F-covered amorphous HfO$_2$ (6.7 F atoms/nm²), reaction Hf* + 4 F* + 3 SiCl4(g) → Hf vacancy + HfFCl3(g) + 3 SiFCl3(g) at a top Hf atom (originally bonded to 5 F and 1 O), lateral cell area of 1.19 nm² by rev-vdW-DF2//r2SCAN+rVV10 (remark: r2SCAN+rVV10 missed its lab check on which materials etch; one patch of a glass that a learned potential made; the surface is metastable, as it has a lower form) => overall reaction energy per atom removed 2.60 eV
InF$_3$ (01$\bar{1}$2), reaction In* + 3 F* + 3 Hhfac(g) → In vacancy + In(hfac)3(g) + 3 HF(g) at a top In atom (originally bonded to 6 F), lateral cell area of 1.17 nm² by HSE06-D3(BJ)//r2SCAN+rVV10 (remark: r2SCAN+rVV10 missed its lab check on which materials etch) => overall reaction energy per atom removed 2.96 eV
amorphous form of HfF$_4$, reaction Hf* + 4 F* + 3 SiCl4(g) → Hf vacancy + HfFCl3(g) + 3 SiFCl3(g) at a top Hf atom (originally bonded to 6 F), lateral cell area of 1.39 nm² by r2SCAN+rVV10 (remark: this method missed its lab check on which materials etch; one site of one small amorphous model) => overall reaction energy per atom removed 1.93 eV
LiF(100), reaction Li* + F* + 2 pyridine(g) → Li vacancy + LiF(py)2(g) (py = pyridine) at a top Li atom (originally bonded to 5 F), 1.18 nm² cell by ωB97M-V//r2SCAN+rVV10 (remark: not checked against measurements) => overall reaction energy per atom removed 2.33 eV
β-phase ZrF$_4$(100) with a single added ZrF$_4$ unit, reaction Zr* + 4 F* + Zn(C2H5)2(g) → ZrF3(C2H5)(g) + ZnF(C2H5)(g) at the added Zr atom (originally bonded to 6 F), lateral cell area of 1.54 nm² by RPBE//r2SCAN+rVV10 (remark: r2SCAN+rVV10 missed its lab check on which materials etch) => overall reaction energy per atom removed 0.93 eV
YF$_3$ (010), reaction Y* + 3 F* + SiH4(g) → Y vacancy + YHF2(g) + SiH3F(g) at a top Y atom (originally bonded to 8 F), lateral cell area of 1.66 nm² by HSE06-D3(BJ)//r2SCAN+rVV10 (remark: r2SCAN+rVV10 missed its lab check on which materials etch) => overall reaction energy per atom removed 7.21 eV
LaF$_3$ (0001), reaction La* + 3 F* + 2 Si(CH3)3(OCH3)(g) → La vacancy + LaF(OCH3)2(g) + 2 SiF(CH3)3(g) at a top La atom (originally bonded to 9 F), lateral cell area of 1.33 nm² by ωB97M-V//r2SCAN+rVV10 (remark: r2SCAN+rVV10 missed its lab check on which materials etch) => overall reaction energy per atom removed 6.76 eV
fluorinated (0001)-oriented alpha-phase Al$_2$O$_3$, fluorine areal density 15.3×10¹⁴ cm⁻², reaction Al* + 3 F* + 3 H(Me2amd)(g) → Al vacancy + Al(Me2amd)3(g) + 3 HF(g) (Me2amd = N,N'-dimethylacetamidinate) at a top Al atom (originally bonded to 3 O and 3 F), lateral cell area of 1.37 nm² by ωB97M-V//r2SCAN+rVV10 (remark: r2SCAN+rVV10 missed its lab check on which materials etch) => overall reaction energy per atom removed 5.61 eV
fluorinated monoclinic HfO2(-111), with 18.3 F per nm², reaction Hf* + 4 F* + 3 Ga(NMe2)3(g) → Hf vacancy + HfF(NMe2)3(g) + 3 GaF(NMe2)2(g) at a top Hf atom (originally bonded to already come out onto the surface, 6.3 Å from its site, and has 6 F), in a rebuilt form of the surface, 1.31 nm² cell by HSE06-D3(BJ)//r2SCAN+rVV10 (remark: r2SCAN+rVV10 missed its lab check on which materials etch; the surface has many rebuilt forms, and lower ones may exist; the surface is metastable, as it has a lower form) => overall reaction energy per atom removed 3.86 eV
ScF$_3$(100) surface at a six-coordinate site, reaction Sc* + 3 F* + 2 HCl(g) → Sc vacancy + ScFCl2(g) + 2 HF(g) at a top Sc atom (originally bonded to 6 F), lateral cell area of 1.62 nm² by r2SCAN+rVV10 (remark: this method missed its lab check on which materials etch; includes a rearrangement of the surface; the vacancy's form may be peculiar to r2SCAN+rVV10) => overall reaction energy per atom removed 4.81 eV
ZnF$_2$ bulk phase (space group P42/mnm), etch reaction ZnF2(s) + 2 NH3(g) → ZnF2(NH3)2(g) by HSE06-D3(BJ)//r2SCAN+rVV10 (remark: only r2SCAN+rVV10 has a lab check's verdict) => overall reaction energy per atom removed 0.85 eV
α-AlF$_3$(01$\bar{1}$2) carrying one AlF$_3$ adspecies, reaction Al* + 3 F* + Al(CH3)3(g) → AlF2(CH3)(g) + AlF(CH3)2(g) at the added Al atom (originally bonded to 5 F), lateral cell area of 1.92 nm² by r2SCAN+rVV10 (remark: this method missed its lab check on which materials etch) => overall reaction energy per atom removed 3.11 eV
Ir(111) with a single adatom, reaction Ir* + 2 HCl(g) + 2 PMe3(g) → IrCl2(PMe3)2(g) + H2(g) at the added Ir atom (originally bonded to 3 Ir), lateral cell area of 1.59 nm² by RPBE//r2SCAN+rVV10 (remark: not checked against measurements; its electronic state is in doubt) => overall reaction energy per atom removed -2.51 eV
PbF$_2$ bulk phase (space group Fm-3m), etch reaction PbF2(s) + 2 Hhfac(g) → Pb(hfac)2(g) + 2 HF(g) by ωB97M-V//r2SCAN+rVV10 (remark: only r2SCAN+rVV10 has a lab check's verdict) => overall reaction energy per atom removed 1.64 eV
ZnCl$_2$ bulk phase (space group Pna21), etch reaction ZnCl2(s) + 2 CO(g) → ZnCl2(CO)2(g) by HSE06-D3(BJ)//r2SCAN+rVV10 (remark: only r2SCAN+rVV10 has a lab check's verdict) => overall reaction energy per atom removed 1.23 eV
GaF$_3$ bulk phase (space group R-3c), etch reaction GaF3(s) + NH3(g) → GaF3(NH3)(g) by ωB97M-V//r2SCAN+rVV10 (remark: only r2SCAN+rVV10 has a lab check's verdict) => overall reaction energy per atom removed 1.09 eV
(100) surface of β-ZrF$_4$, reaction Zr* + 4 F* + 2 HBr(g) → Zr vacancy + ZrF2Br2(g) + 2 HF(g) at a top Zr atom (originally bonded to 6 F), lateral cell area of 1.54 nm² by r2SCAN+rVV10 (remark: this method missed its lab check on which materials etch) => overall reaction energy per atom removed 3.81 eV
rutile SnO$_2$(110) fluorinated to a coverage of 9.3 F atoms/nm², reaction Sn* + 4 F* + 3 Sn(acac)2(g) → Sn vacancy + SnF(acac)3(g) + 3 SnF(acac)(g) at a top Sn atom (originally bonded to 5 O and 1 F), lateral cell area of 1.29 nm² by RPBE//r2SCAN+rVV10 (remark: r2SCAN+rVV10 missed its lab check on which materials etch; sensitive to the slab's thickness) => overall reaction energy per atom removed 1.83 eV
(10$\bar{1}$0) surface of fluorinated wurtzite-type ZnO, 11.9 F atoms/nm², reaction Zn* + 2 F* + 2 Hhfac(g) → Zn vacancy + Zn(hfac)2(g) + 2 HF(g) at a top Zn atom (originally bonded to 4 F and 1 O), lateral cell area of 1.34 nm² by rev-vdW-DF2//r2SCAN+rVV10 (remark: r2SCAN+rVV10 missed its lab check on which materials etch; a structure isn't fully relaxed; the surface is metastable, as it has a lower form) => overall reaction energy per atom removed 1.21 eV
MgCl$_2$ bulk phase (space group R-3m), etch reaction MgCl2(s) + CH3OH(g) → MgCl(OCH3)(g) + HCl(g) by HSE06-D3(BJ)//r2SCAN+rVV10 (remark: only r2SCAN+rVV10 has a lab check's verdict) => overall reaction energy per atom removed 3.67 eV
In$_2$O$_3$ bulk phase (space group Ia-3), etch reaction 1/2 In2O3(s) + 3 HCl(g) + en(g) → InCl3(en)(g) + 1.5 H2O(g) (en = ethylenediamine) by HSE06-D3(BJ)//r2SCAN+rVV10 (remark: only r2SCAN+rVV10 has a lab check's verdict; the last uptake includes an O atom's return to its site) => overall reaction energy per atom removed -2.11 eV
F-terminated β-Ga$_2$O$_3$(010) (11.6 F/nm²), reaction Ga* + 3 F* + 3 HCOOH(g) → Ga vacancy + Ga(HCOO)3(g) + 3 HF(g) at a top Ga atom (originally bonded to 3 F and 2 O), lateral cell area of 1.37 nm² by HSE06-D3(BJ)//r2SCAN+rVV10 (remark: r2SCAN+rVV10 missed its lab check on which materials etch; the surface is metastable, as it has a lower form) => overall reaction energy per atom removed 3.76 eV
NiCl2(10-14), reaction Ni* + 2 Cl* + HNMe2(g) → Ni vacancy + NiCl(NMe2)(g) + HCl(g) at a top Ni atom (originally bonded to 5 Cl), 1.44 nm² cell by r2SCAN+rVV10 (remark: this method missed its lab check on which materials etch) => overall reaction energy per atom removed 4.09 eV
SnF$_4$ bulk phase (space group I4/mmm), etch reaction SnF4(s) + 2 Hacac(g) → SnF2(acac)2(g) + 2 HF(g) by HSE06-D3(BJ)//r2SCAN+rVV10 (remark: only r2SCAN+rVV10 has a lab check's verdict) => overall reaction energy per atom removed 0.81 eV